Calculated properties

Ti4Be3Si3 (No. 11); DFT-r2SCAN; V/N 13.0 Å^3/atom